Compound & Case & Functional & Remark & Vacancy-mediated migration barrier into an adjacent Mo vacancy [eV] \\
\hline
Hf on Mo's site in amorphous MoN & mean over sites & RPBE on r²SCAN geometries & not checked against measurements; a learned potential made the glass; some hops don't start from their lowest state; sites were chosen for an easy hop of the host's atom & 0.64 \\